Computed values

| Formula | Symmetry | Case | Method | Remark | Result |
|---|---|---|---|---|---|
| beta-vanadium pentoxide | - | two-dimensional (2D) nanosheet, N = 2 layers | PBE+D3(BJ) | - | mean nearest-neighbour (NN) spacing 1.698 Å; thickness between the outermost atoms 14.37 Å; average interlayer spacing 7.303 Å |
| ZnPtY₂ | P4/mmm, tetragonal | Va(Zn)×, 32-atom supercell, referenced to the pure elements | DFT-r2SCAN | doubtful: it includes the strain energy of another functional's geometry | defect formation enthalpy ΔH_f 1.23 eV |
| potassium niobate | Amm2, orthorhombic | Hᵢ×, 30-atom supercell, referenced to the pure elements | DFT-PBEsol | doubtful: it relaxed to a cell whose proportions differ from the given one's by over 8% | defect formation enthalpy ΔH_f 0.31 eV |
| AlCuTi₂ (110) | Pmmm, orthorhombic | 6.9 Å thin film | rev-vdW-DF2 | - | density of states N(E) averaged over approximately E_F ± 0.2 eV 1.139 states/eV per atom |